Computed values

* OH-terminated α-cristobalite SiO<sub>2</sub>(101) with 4.9 OH nm⁻² as single silanols, reaction O-WF5* + iPrOH → O-WF4(OiPr)* + HF (co-reactant's ligand exchange; following O-H* + WF6 → O-WF5* + HF; the grafted W is bonded to one O of the surface), simulation cell of area 1.63 nm²: r²SCAN+rVV10 E<sub>HOMO</sub> − E<sub>vac</sub> of the slab before the reaction step -8.51 eV, position of the initial slab's lowest empty electronic state relative to E<sub>vac</sub> -5.16 eV, out-of-plane dipole moment change per cell from the starting surface to the transition state (outward positive) 0.25 e Å